Within r2SCAN+rVV10, MgSb2O6(101) [P42/mnm] with a Nb2GaC(0001) [P63/mmc] overlayer (remark: this method failed a lab check: work of separation) is found to have an interfacial work of separation of 4.46 J/m². Within r2SCAN+rVV10, R32 Ni3S2(10-11) on P63/mmc TaS2(0001) is found to have an interfacial work of separation of 0.797 J/m², a shortest interatomic distance across the interface of 2.27 Å and a work function of Ni3S2 minus that of TaS2 of -1.41 eV. CuZn(110) on CaZrO3(001) (orthorhombic perovskite structure) was studied in r2SCAN+rVV10, where its vertical distance across the interface equals 2.32 Å. Within HSE06, SnGa4O8 in C2/m is found to have a calculated minimum vertical gap between the valence and conduction bands of 4.09 eV and a calculated Eg (with SOC) of 4.05 eV. a BaO(100) [Fm-3m]/BaTiO3(100) [P4mm] junction was studied in r2SCAN+rVV10 with HSE06 band edges, where its VBM of BaO relative to BaTiO3 equals 0.102 eV and its CBM of BaO relative to BaTiO3 equals 0.0441 eV. ZrSiS(001) [P4/nmm] with a Ru5Si3(010) [Pbam] overlayer was studied in r2SCAN+rVV10, where its interfacial work of separation equals 1.37 J/m², its shortest interatomic distance across the interface equals 2.29 Å and its work function of Ru5Si3 minus that of ZrSiS equals -0.0921 eV. V5C2 in C2/c was studied in r²SCAN, where its cell volume per atom equals 10.6 Å^3/atom. Bi2Te2Se(0001) [R-3m] with an Au(111) [Fm-3m] overlayer was studied in r2SCAN+rVV10, where its shortest interatomic distance across the interface equals 2.79 Å and its interface dipole Δ equals 0.815 eV.